Computed values

Within r²SCAN+rVV10, InSnSe3 in P-1 is found to have a minimum Sn–Se interatomic distance of 2.68 Å and a minimum In–Se interatomic distance of 2.69 Å.
tetragonal BaNd2ZnS5 in I4/mcm was studied in r²SCAN, where its minimum Zn–S interatomic distance equals 2.29 Å, its minimum Nd–S interatomic distance equals 2.80 Å and its minimum Ba–S interatomic distance equals 3.40 Å.
orthorhombic ZnAlCrO4 in Imma was studied in r²SCAN+U, where its minimum Al–O interatomic distance equals 1.90 Å, its minimum Zn–O interatomic distance equals 1.96 Å and its minimum Cr–O interatomic distance equals 1.98 Å.
BaMg2Al2N4 in Cm was studied in r²SCAN, where its minimum Al–N interatomic distance equals 1.89 Å, its minimum Mg–N interatomic distance equals 2.03 Å and its minimum Ba–N interatomic distance equals 2.79 Å.
Within r²SCAN+U, cubic BaSrMnWO6 in F-43m is found to have a minimum W–O interatomic distance of 1.92 Å, a minimum Mn–O interatomic distance of 2.15 Å, a minimum Ba–O interatomic distance of 2.88 Å and a minimum Sr–O interatomic distance of 2.88 Å.
HgAl2Te4 in I-4 was studied in r²SCAN+rVV10, where its minimum Al–Te interatomic distance equals 2.63 Å and its minimum Hg–Te interatomic distance equals 2.83 Å.
Within r²SCAN+U, monoclinic LaTi3O7 in P21/m is found to have a minimum Ti–O interatomic distance of 1.85 Å and a minimum La–O interatomic distance of 2.47 Å.
monoclinic Ba7In2Se6F8 in C2/m was studied in r²SCAN, where its minimum In–Se interatomic distance equals 2.53 Å and its minimum Ba–F interatomic distance equals 2.55 Å.